Simulation summary

Formula & Case & Functional & Remark & Result \\
\hline
S phase (Al$_2$CuMg) & r²SCAN geometry, a < c < b setting & LAK + Boltzmann transport with a constant relaxation time & the same calculation in r2SCAN missed its lab check on Hall coefficients for a constant mean free path & low-field Hall coefficient R$_0$ for H ∥ a at T = 295 K 1.28 ×10⁻¹⁰ m³/C; initial slope dρ_H/dB of the ordinary Hall resistivity for B ∥ b at 295 K (negative if electron-like) 1.95 ×10⁻¹⁰ m³/C; low-field ordinary Hall coeff. (295 K, B ∥ c, n-type negative) 2.38 ×10⁻¹⁰ m³/C; direction-averaged ordinary low-field Hall coefficient R$_H$ at 295 K (negative for electrons) 1.87 ×10⁻¹⁰ m³/C \\
Σ51 (551)[1-10] symmetric tilt grain boundary in rock-salt TiC & - & RPBE & not checked against measurements & work of separation, W$_{sep}$ 4.58 J/m^2 \\
dissociation of adsorbed Al(C$_2$H$_5$)$_3$F into Al(C$_2$H$_5$)$_3$* and F* on Al-terminated Al$_3$Ta(110) & - & harmonic transition-state theory on rev-vdW-DF2 & this method missed its lab check on barriers; only an estimate, as no saddle converged & log10 of the rate constant of the forward reaction in s⁻¹ at 200 °C 3.6; log10 of the rate constant of the forward reaction in s⁻¹ at 300 °C 5.3; log10 of the rate constant of the forward reaction in s⁻¹ at 400 °C 6.5; log10 k$_b$ (s⁻¹ per site, unit coverages) at 300 °C 7.1 \\
hydrogenated amorphous silicon, with 10% H (modelled as H12Si108) & reaction Si-Si + NH3 → Si-NH2 + H-Si of one molecule with one Si-Si bond, at one 2.49 Å bond picked for a low transition state, with the attacked Si bonded to 4 Si, and the leaving Si to 4 Si at angles of 82°, 111° and 132° to the bond, with the molecule beside it, before it reacts & r2SCAN+rVV10 & a learned potential made the glass & Si–Si distance between the attacked center and the leaving atom 2.51 Å; distance from the molecule-derived N to the attacked Si site 3.48 Å; separation between the incoming molecule's N and the transferred H 1.02 Å; leaving Si–transferred H separation 3.96 Å \\
gaseous ZnCl2(SMe2) & name: dichloro(dimethyl sulfide)zinc & r2SCAN-D4//ωB97X-D3(BJ) & not checked against measurements & vertical ionization potential 9.30 eV; IP_ad (cation is a complex of weakly interacting fragments) 8.78 eV; EA_ad 0.70 eV; vertical detachment energy of the anion 1.95 eV \\
hydrolysis of the B–F bond in [B(OH)F$_2$–F]⁻ by H2O in aqueous solution & 3 further explicit waters, in pure water, dissociative path & r2SCAN-D4/SMD//B3LYP-D4 & this method missed its lab check; no saddle was found, so a constrained structure stands in for it & Gibbs energy of the first transition state relative to the separated reactants (B-F breaks, 25 °C) 81.0 kJ/mol \\
reaction [CH3][N]1[SiH]2[N]([CH3])[C]12[CH3]* → cyclo[C(CH3)(NCH3)N(CH3)SiH]* on Ir(111) & - & optB88-vdW//rev-vdW-DF2 & not checked against measurements; a pose with a barely broken bond is lower; a bond is so stretched that an adsorbate may be little more than its pieces & ΔE$_r$ (each adsorbed species calculated separately) 0.45 eV \\
gaseous SiCl3(NiPr2) & name: trichloro(diisopropylamino)silane & binary-encounter-Bethe (BEB) theory on Hartree-Fock orbitals with an ωB97M-V threshold & not checked against measurements & k$_{iz}$ (Maxwellian, T$_e$ = 2 eV) 4.5e-16 m³/s; k$_{iz}$ (Maxwellian, T$_e$ = 3 eV) 4.1e-15 m³/s; k$_{iz}$ (Maxwellian, T$_e$ = 5 eV) 3.1e-14 m³/s; k$_{iz}$ (Maxwellian, T$_e$ = 10 eV) 1.8e-13 m³/s \\
Cu$_2$O(100) model of the Cu native oxide, with 5.6 bridging OH sites per nm² & reaction O-H* + AlMe2(OiPr) → O-AlMe2* + iPrOH (AlMe2(OiPr) = isopropoxodimethylaluminium), 1.43 nm² slab cell, gas phase at 10 Pa & transition-state theory on optB88-vdW//r2SCAN+rVV10 & not checked against measurements & E$_a$ for desorption of the gaseous product (Arrhenius, 250 °C) 1.22 eV; decadic logarithm of the rate constant for release of the gaseous product from the surface in s⁻¹ at 250 °C 5.6 \\
pair of neutral H and Co atoms in vacuum & energies in the center-of-mass system, classical scattering by the repulsive branch of the lowest state identified & scalar-relativistic LDA & not checked against measurements & momentum-transfer cross section at 100 eV 0.721 Å²; momentum-transfer cross section at 300 eV 0.344 Å²; momentum-transfer cross section at 1000 eV 0.122 Å²; momentum-transfer cross section at 3000 eV 0.0357 Å² \\
the gas-phase ligand exchange HfF4 + AlI3 → HfF3I + AlFI2 & - & collision-limit rate theory on PW6B95-D3(BJ)//ωB97X-D3(BJ) & not checked against measurements; no saddle was found, and the real rate may be far lower; the pair may be trapped as a complex & log10 of an upper bound on the high-pressure-limit rate coefficient in cm³ molecule⁻¹ s⁻¹ at 100 °C -9.9; log10 of an upper bound on the high-pressure-limit rate coefficient in cm³ molecule⁻¹ s⁻¹ at 200 °C -9.8; log10 of an upper bound on the high-pressure-limit rate coefficient in cm³ molecule⁻¹ s⁻¹ at 300 °C -9.7; log10 of an upper bound on the high-pressure-limit rate coefficient in cm³ molecule⁻¹ s⁻¹ at 400 °C -9.7 \\
non-crystalline In-Zn oxide of metal composition In:Zn = 5:1 & O atom (bonded to 4 In at 2.05 to 2.21 Å), defect-free, melt-quenched sample 1 & LAK on r2SCAN geometries & such values missed their lab check; a learned potential made the glass & ¹⁷O quadrupole coupling constant (C_Q) -1.39 MHz \\